Calculated properties

r²SCAN+rVV10 run on cerium bismuth nitride (Ce2BiN) (P4/nmm, no. 129) finished: average QTAIM charge of Ce = 1.63 e, average QTAIM charge of Bi = -1.56 e, average QTAIM charge of N = -1.71 e
r²SCAN+rVV10 run on C11H10N2O5 (P-1, no. 2) finished: average QTAIM charge of C = 0.40 e, average QTAIM charge of H = 0.10 e, average QTAIM charge of O = -0.92 e, average QTAIM charge of N = -0.44 e
r2SCAN meta-GGA run on intermetallic Ca2Pd3Au4 (Fmmm, no. 69) finished: average QTAIM charge of Ca = 1.45 e, average QTAIM charge of Pd = -0.32 e, average QTAIM charge of Au = -0.48 e
r2SCAN meta-GGA run on Sc2NbRu5B2 (P4/mbm) finished: average QTAIM charge of Sc = 1.60 e, average QTAIM charge of Nb = 1.12 e, average QTAIM charge of Ru = -0.74 e, average QTAIM charge of B = -0.32 e
r2SCAN meta-GGA run on actinium neptunium nitride (Ac3NpN4) (Pmn21, no. 31) finished: average QTAIM charge of Ac = 1.91 e, average QTAIM charge of Np = 1.72 e, average QTAIM charge of N = -1.87 e
r2SCAN meta-GGA run on intermetallic Ba3MgSn3 (C2/m, no. 12) finished: average QTAIM charge of Ba = 1.18 e, average QTAIM charge of Mg = 1.30 e, average QTAIM charge of Sn = -1.61 e
r2SCAN meta-GGA run on intermetallic MgAg4Zn4 (I4/mmm, no. 139) finished: average QTAIM charge of Mg = 1.59 e, average QTAIM charge of Ag = -0.46 e, average QTAIM charge of Zn = 0.07 e
r2SCAN meta-GGA run on ordered Mg0.625Zn0.375 (C2/m, no. 12) finished: average QTAIM charge of Mg = 1.42 e, average QTAIM charge of Zn = -2.37 e
r²SCAN+U run on thallium zinc nickel fluoride (Tl3Zn2NiF9) (P-3m1, no. 164) finished: average QTAIM charge of Tl = 0.89 e, average QTAIM charge of Zn = 1.52 e, average QTAIM charge of Ni = 1.50 e, average QTAIM charge of F = -0.80 e
r2SCAN meta-GGA run on magnesium cobalt nickel germanide (Mg2CoNiGe2) (Ibam, no. 72) finished: average QTAIM charge of Mg = 1.60 e, average QTAIM charge of Co = -0.40 e, average QTAIM charge of Ni = -0.50 e, average QTAIM charge of Ge = -1.15 e
r2SCAN meta-GGA run on tungsten chromium boride (WCr3B4) (Imm2, no. 44) finished: average QTAIM charge of W = 0.78 e, average QTAIM charge of Cr = 0.86 e, average QTAIM charge of B = -0.84 e
r2SCAN meta-GGA run on intermetallic Ti2Ni4Cu3 (P-3m1, no. 164) finished: average QTAIM charge of Ti = 1.43 e, average QTAIM charge of Ni = -0.53 e, average QTAIM charge of Cu = -0.25 e
r2SCAN meta-GGA run on thallium silver tin sulfide (TlAgSnS3) (Pnma, no. 62) finished: average QTAIM charge of Tl = 0.60 e, average QTAIM charge of Ag = 0.39 e, average QTAIM charge of Sn = 1.67 e, average QTAIM charge of S = -0.89 e
r2SCAN meta-GGA run on rubidium rhodium sulfide (RbRh5S8) (C2/m, no. 12) finished: average QTAIM charge of Rb = 0.84 e, average QTAIM charge of Rh = 0.61 e, average QTAIM charge of S = -0.49 e
r2SCAN meta-GGA run on intermetallic HfTiNi4Al2 (P-6m2, no. 187) finished: average QTAIM charge of Hf = 1.68 e, average QTAIM charge of Ti = 1.46 e, average QTAIM charge of Ni = -1.64 e, average QTAIM charge of Al = 1.71 e
r2SCAN meta-GGA run on intermetallic LaCo5Zn7 (Imm2, no. 44) finished: average QTAIM charge of La = 1.45 e, average QTAIM charge of Co = -0.24 e, average QTAIM charge of Zn = -0.03 e